Computed values

r²SCAN gives Co$_{6}$CuAg$_{2}$Al$_{6}$ (Fmmm) (remark: doubtful: it includes the strain energy of another functional's geometry) a Co$_{2}$CuAl$_{2}$–Co$_{2}$AgAl$_{2}$ mixing energy (I4/mmm endmembers as reference) of 17.05 meV/atom.